We ran r2SCAN on TaNbNi (Cmmm) and found that its ρ_calc is 11.96 g/cc, its mean distance to the closest neighbouring atom is 2.608 Å, its a is 4.205 Å, its b lattice parameter is 12.27 Å, its c-axis lattice parameter is 3.578 Å and its mean nearest-neighbour (NN) distance of tantalum for a coordination number of 12 is 2.842 Å.
We ran PET-OMat-S (machine-learned potential) on ordered Ge0.8Si0.2 (C2/m) and found that its ΔHf is 0.01 eV atom⁻¹.
We ran HSE06 on Ti5Al2 (C2/m) (at 3 gigapascals) (remark: without LO-TO splitting) and found that its highest-frequency Γ mode without LO–TO splitting is 339 cm^-1.
When AuBO2 (I-42d) is calculated with PBEsol, the lowest ω_opt(Γ) (< 0 if imaginary) is 76.60 cm^-1.